near-interface oxygen vacancy in a-Al2O3/a-SiO2 (5.4 Å into the amorphous Al2O3 from interface 2, at a site bonded to 2 Al) was studied in TASK (remark: one site in one model; a nearby site is lower; a lower state of another sort isn't counted; includes a wider rearrangement of the stack; not converged with the cell's size; a lower structure may be missing; the same calculation in HSE06 missed its lab check), where its thermodynamic transition level ε(+2/0) relative to the valence band maximum of amorphous Al2O3 equals 3.72 eV.
a vacuum-separated Hf0.5Zr0.5O2 (100) slab containing 6 cation planes and constructed from the non-centrosymmetric orthorhombic structure (space group Pca2_1) (polar axis c, Hf and Zr in alternate planes, 1×2 cell, bare, doped with 2 La for Hf and 1 O vacancy per 51 Å² cell, dopants in the middle layers) was studied in LDA on r²SCAN+rVV10 geometries (remark: not checked against measurements; the doped film is only metastable), where its solution energy (hexagonal La2O3 consumed, monoclinic HfO2 formed) equals 0.809 eV per La.